First-principles data

compound	system	method	remark	IR intensity per cell with the field normal to the surface [km/mol]
H-covered Si(001)-2×1	band of the bend of SiH bonded to B and two Si (mixed with the wag of BH2 bonded to two Si; the lower in wavenumber of 2 such; one mode per cell) at the reacting site after the step BH3(g) + H* → BH2* + H2(g) (at a surface Si atom), 2.4 nm² cell	PBEsol	not checked against measurements; the product may have lower forms	0.4
amorphous SiO₂ with 4.1 OH/nm²	band of the skeletal bend at N bonded to two C and Hf (mixed with the skeletal bend at Hf bonded to two N and two O; 2 modes per cell) at the reacting site after the step O-H* + O-Hf(NEtMe)3* → (O)2Hf(NEtMe)2* + HNEtMe (earlier: Hf(NEtMe)4 binds at O-H and loses NEtMe as HNEtMe), supercell cross-section 1.5 nm²	PBEsol	not checked against measurements; one small patch, and a learned potential made the glass; the product may have lower forms	4.8